Simulation summary

Formula	Symmetry	System	Method	Remark	Result
In<sub>2</sub>MgPo<sub>4</sub>	No. 121	-	EV93	-	directional harmonic mean hole mass ⟨1/m<sub>h</sub>*⟩⁻¹ 0.125 m0
RbO<sub>4</sub>Br	No. 62	(100) facet, thickness t = 4.7 Å	HSE	-	nearest-neighbor distance averaged over all atoms 1.839 Å; film thickness measured between the outermost atomic centers 4.478 Å; shortest interatomic distance 1.603 Å
Nb<sub>2</sub>Hf<sub>2</sub>CN<sub>2</sub>	No. 44	neutral Nb monovacancy (5-fold site), 35-atom simulation cell	r²SCAN	-	density of electronic states g(E) within roughly 0.4 eV on either side of the Fermi level 0.435 states/eV per atom
ordered Hf<sub>0.125</sub>Ti<sub>0.875</sub>N	No. 65	neutral N interstitial, 32 atoms per supercell, pure elements as reference	SOGGA	doubtful: it includes the strain energy of another functional's geometry	formation energy E<sub>f</sub> 3.15 eV
Mg6CdZnO8	Cmmm	Cu substituting for Mg (site 2 of 2), 1 in 12	DFT-LDA	doubtful: it includes the strain energy of another functional's geometry	substitution energy E<sub>sub</sub> 4.67 eV
Fr<sub>3</sub>As	No. 194	neutral As monovacancy, 24-atom simulation cell, As-rich chemical potentials	PET-MAD-S 1.6 (machine-learned potential)	-	formation energy E<sub>f</sub> 2.11 eV
CuRhHf<sub>4</sub>	No. 123	neutral Hf monovacancy (next to 4 Cu and 9 Hf), 24 atoms per supercell, pure elements as reference	MACE-MPA-0 (machine-learned potential)	-	formation energy E<sub>f</sub> 2.77 eV
ordered In<sub>0.4</sub>Ga<sub>0.4</sub>Al<sub>0.2</sub>As	No. 119	(100) facet, thickness t = 8.2 Å	DFT-LDA	doubtful: it includes the strain energy of another functional's geometry	surface formation energy 0.75 J m-2